Calculated properties

r2SCAN+rVV10 predicts that K2Y2Bi2S [I4/mmm] has an E_f of -1.2 eV atom⁻¹.